Simulation summary

[PBEsol] rhombohedral Rh4BiP3S4 (R3, no. 146): ΔEf = -0.66 eV per atom
[LDA] tetragonal Sn3Ge5S2Se4Te2 (I4mm, no. 107) (remark: doubtful: it includes the strain energy of another functional's geometry): ΔEf = -0.27 eV per atom
[r2SCAN] Zr3RhCo2Ga3 (P-62m): ΔEf = -0.64 eV per atom
[PET-MAD-S 1.6 (machine-learned potential)] trigonal YZr2N3 (P-3m1, no. 164): ΔEf = -2.00 eV per atom
[vdW-DF-cx] Sr2CdSb2 (Cmc21) (remark: doubtful: it includes the strain energy of another functional's geometry): ΔEf = -0.92 eV per atom
[r2SCAN+SOC] monoclinic YScSi3Ge3 (C2/m, no. 12) (remark: doubtful: it includes the strain energy of another functional's geometry): ΔEf = -0.36 eV per atom
[MACE-MPA-0 (machine-learned potential)] orthorhombic GaAl6N7 (Imm2, no. 44): ΔEf = -1.32 eV per atom
[PBEsol] orthorhombic Zr4Nb4BiSb3 (Amm2, no. 38): ΔEf = -0.49 eV per atom
[r2SCAN] orthorhombic BaAl2S2Se2 (Cccm, no. 66): ΔEf = -1.64 eV per atom
[r2SCAN-L] tetragonal MoAlSb (I4mm, no. 107) (remark: doubtful: it includes the strain energy of another functional's geometry): ΔEf = -0.11 eV per atom
[r2SCAN] tetragonal TaIrZn2 (I-4m2, no. 119): ΔEf = -0.33 eV per atom
[vdW-DF-C09] hexagonal Hf2ZrMo3N6 (P-62m, no. 189) (remark: doubtful: it includes the strain energy of another functional's geometry): ΔEf = -1.39 eV per atom
[r2SCAN+rVV10] monoclinic TiCo2Se3 (P2_1/m, no. 11): ΔEf = -0.67 eV per atom
[PBEsol] tetragonal Fr2SnI4 (I4/mmm, no. 139): ΔEf = -1.25 eV per atom
[BLYP] hexagonal MgZn5Se6 (P-62m, no. 189) (remark: doubtful: it includes the strain energy of another functional's geometry): ΔEf = -0.74 eV per atom
[PBEsol] Y4RhNi (C2/c): ΔEf = -0.40 eV per atom
[optB86b-vdW] orthorhombic PdCu3Ag5 (Imm2, no. 44) (remark: doubtful: it includes the strain energy of another functional's geometry): ΔEf = 0.03 eV per atom
[LDA] tetragonal MgNiN (P4/mmm, no. 123) (remark: doubtful: it includes the strain energy of another functional's geometry): ΔEf = -0.60 eV per atom
[PET-OMAD-S (machine-learned potential)] tetragonal BaMg2Bi2 (I4/mmm, no. 139): ΔEf = -0.64 eV per atom
[MACE-MPA-0 (machine-learned potential)] cubic K2YO6I (Fm-3m, no. 225): ΔEf = -1.87 eV per atom
[r2SCAN] tetragonal LaPdBi2 (P4/nmm, no. 129): ΔEf = -0.81 eV per atom
[PET-OMat-S (machine-learned potential)] triclinic ordered Zr5Mo0.5W0.5 (P-1, no. 2): ΔEf = 0.05 eV per atom
[rVV10] monoclinic Nb2Sn2Te5SSe2 (Cm, no. 8): ΔEf = -0.35 eV per atom
[r2SCAN+D3(BJ)] monoclinic Ca4S3OCl4 (C2, no. 5): ΔEf = -2.25 eV per atom
[PET-OMat-S (machine-learned potential)] tetragonal Ta4Rh5 (I4/mmm, no. 139): ΔEf = -0.50 eV per atom
[optB88-vdW] Ti3Mo2Al (P4/mmm) (remark: doubtful: it includes the strain energy of another functional's geometry): ΔEf = -0.25 eV per atom
[r2SCAN] tetragonal Ta2Rh2In (I4/mmm, no. 139): ΔEf = -0.48 eV per atom
[PBEsol] hexagonal CrMo2CN2 (P-6m2, no. 187): ΔEf = -0.48 eV per atom
[PBEsol] Ti2In5 (P4/mbm): ΔEf = -0.20 eV per atom
[r2SCAN] rhombohedral TiCu3Ni2 (R3m, no. 160): ΔEf = -0.08 eV per atom
[PET-MAD-S 1.6 (machine-learned potential)] monoclinic V2Te3 (C2/m, no. 12), atomically thin sheet, 1L (remark: doubtful: it includes the strain energy of another functional's geometry): ΔEf = -0.36 eV per atom
[MS2] monoclinic Cs2BaCd2S4 (C2/m, no. 12) (remark: doubtful: it includes the strain energy of another functional's geometry): ΔEf = -1.28 eV per atom